Simulation summary

At the DFT-PBEsol level, monoclinic scandium sesquitelluride (Sc2Te3) (C2/c, no. 15) shows a density of electronic states g(E) within roughly 0.4 eV on either side of the Fermi level of 0.146 states/eV per atom and a highest Γ-point phonon frequency of the simulation cell of 253.6 cm^-1.